DFT results

- magnesium phosphide in P4̄m2, tetragonal: HSE06 theoretical smallest direct gap 2.38 eV, D_calc 2.04 g/cm3; vs observed: Mg3P2 (Ia-3): band gap = 1.6 eV (approximate value); Mg3P2 (cubic, anti-Mn2O3 type, Ia-3): density = 2.06 g/cm³
- Y5Pt4 in P41212: r2SCAN transport spin polarization (negative if minority spins dominate) 0.0 %, minimum plasma energy ħω_p over all directions 1.42 eV, largest principal value of the plasma frequency tensor 1.72 eV, resistivity–MFP product 35.3 10⁻¹⁶ Ω m², best-axis ρλ product 31.9 10⁻¹⁶ Ω m², ρ0λ along the worst transport axis 44.6 10⁻¹⁶ Ω m²
- As₈O₁₃ in R3̄m, rhombohedral: r2SCAN+D4 average volume per atom 16.0 Å3/atom
- Na₂Sn₂S₃ in C2/m, monoclinic: derived from a calculation of effective masses (r2SCAN on HSE06+D3's structure, without spin-orbit coupling) effective mass of holes in the lightest intralayer direction at the r2SCAN level 0.56 mₑ, r2SCAN in-plane hole effective mass anisotropy ratio (max/min) 4.6
- GaGeSe in R3̄m, rhombohedral: r2SCAN+rVV10 formation energy from the elements -0.44 eV/atom
- potassium tribromide in Pnnm, orthorhombic: r2SCAN+rVV10 theoretical band gap 2.35 eV
- AgCdGaTe₃ in Cm, monoclinic: HSE06 with spin-orbit coupling VBM Rashba splitting coefficient calculated with HSE06 0.29 eV Å, HSE06-calculated overall uniaxial share of spin polarisation at the conduction band edge 58 %, direct–fundamental bandgap difference ΔEg in HSE06 with SOC 0.00 eV, overall proportion of VBM spin polarization along one axis from HSE06 66 %, valence-band-edge valley splitting calculated with HSE06 0.000 meV
- K₂Mg₂H₃F₃ in R3̄m, rhombohedral: HSE06 theoretical smallest direct gap 5.70 eV
- CsPbSn₄ in P6/mmm, hexagonal: r2SCAN+rVV10 formation energy from the elements -0.12 eV/atom
- Mg₃Pt₃Ge₂Bi in I4̄m2, tetragonal: r2SCAN bandwidth of hyperbolic dispersion 0.00 eV, chroma in the L*a*b* color space 43, lightness L* 83, CIELAB a* 1, b* value 43, smallest principal value of ħω_p 4.37 eV
- beta-ZrSi in Cmcm: r2SCAN transport spin polarization (negative if minority spins dominate) 0.0 %
- PbZnI₄ in Cm, monoclinic: the learned potential PET-MAD, at its own relaxed structure and not DFT's volume of the structure optimised with an ML potential alone 42.82 Å3/atom, E_form (relaxed and evaluated with an ML potential) -0.701 eV/atom, ML-predicted energy above hull at the ML-relaxed geometry 41 meV atom⁻¹
- CaMgAsI in P3m1, trigonal: HSE06+D3 magnetization M 0.00 μB/atom
- Mg2ZnO3 in P-3m1: r2SCAN electron effective mass 0.35 mₑ
- LiMg₄Sb₂As in R3̄m, rhombohedral: r2SCAN theoretical band gap 1.10 eV
- Pt7Al in Fm-3m: PBEsol ωln 10.7 meV, defect-free London length λL 40 nm, coherence length ξ of the defect-free superconductor 793 nm, product λ⟨ω²⟩ of EPC constant and mean square phonon frequency 77 meV²